DFT results

| crystal | symmetry | system | functional | result |
|---|---|---|---|---|
| Al10CuPtW4 | Fmmm | - | AM05 | DOS within ~0.4 eV of EF 0.362 states/eV per atom |
| ScMnCo2C | P2/m | neutral Sc vacancy, 30-atom cell | PBEsol | DOS within ~0.4 eV of EF 0.762 states/eV per atom; spin polarisation near the Fermi level -39.87 %; net spin magnetic moment per cell 14.85 μB; largest atomic spin magnetic moment 1.705 μB |
| cubic Nb3Sn | - | Au_Sn center, 1 in 8 | HSE06 | DOS within ~0.4 eV of EF 0.881 states/eV per atom |
| Ti6AuGa5 | Immm | Ta substituting for Ti (next to 2 Au, 6 Ga and 4 Ti), 1 in 18 | HSE06 | DOS within ~0.4 eV of EF 0.546 states/eV per atom |